Simulation summary

According to PW91, AlBi2FeO6 [Fm-3m, no. 225] (remark: doubtful) has a DOS near EF (about ±0.2 eV) of 0.407 states/eV per atom and a largest single-site spin moment (m_max) of 0.868 μB.
According to WC, CHfMo [P3m1, no. 156] has a DOS near EF (about ±0.2 eV) of 0.657 states/eV per atom and an average Fermi velocity of 2.122 10⁵ m/s.
At the PBE level, Ge2NiRu [P4/mmm, no. 123] shows a DOS near EF (about ±0.2 eV) of 0.559 states/eV per atom.
At the vdW-DF-cx level, SnTe4Ti [P2/m, no. 10] (+1% [010] uniaxial strain) shows a DOS near EF (about ±0.2 eV) of 0.536 states/eV per atom.
According to revPBE, AlCGaO [P3m1, no. 156] (+3.6% [0001] uniaxial strain) has a DOS near EF (about ±0.2 eV) of 0.095 states/eV per atom, a ΔE vs. the undeformed cell of 2.885 meV atom⁻¹ and an axial stress under uniaxial loading (tensile positive) of 1.912 GPa.
According to LDA, CoFe2Ni [P4/mmm, no. 123] ((001) in-plane biaxial strain of +1%, no out-of-plane cell relaxation) has a DOS near EF (about ±0.2 eV) of 1.342 states/eV per atom, a degree of spin polarisation around EF of -76.98 % and a largest single-site spin moment (m_max) of 2.669 μB.
According to PBE, AsGaPb2Y2 [Amm2, no. 38] has a DOS near EF (about ±0.2 eV) of 0.421 states/eV per atom.
At the PBE level, Ta3Al5 [Pmmm] (+3.6% shear strain between [010] and [100]) shows a DOS near EF (about ±0.2 eV) of 0.498 states/eV per atom, a ΔE vs. the undeformed cell of 7.543 meV atom⁻¹ and a shear stress of 4.041 GPa.